Computed values

We ran ωB97X-D3(BJ) on gaseous CaMe⁺ (singlet, cation of: methylcalcium) and found that its Ca-C distance is 2.260 Å.